Calculated properties

orthorhombic BaCu<sub>2</sub>Se<sub>3</sub> (Cmcm) was studied in r2SCAN+rVV10, where its magnetic moment per atom equals 0.0 Bohr magnetons per atom.
Within r²SCAN, LuPaTc2 (Fm-3m) is found to have a magnetic moment per atom of 0.0 Bohr magnetons per atom.
tetragonal InSn<sub>2</sub>Br<sub>5</sub> (I4/mcm) was studied in r²SCAN, where its magnetic moment per atom equals 0.0 Bohr magnetons per atom.
Within r2SCAN+rVV10, monoclinic CrAl<sub>31</sub>Bi<sub>16</sub>Sb<sub>16</sub> (C2) is found to have a magnetic moment per atom of 0.0 Bohr magnetons per atom.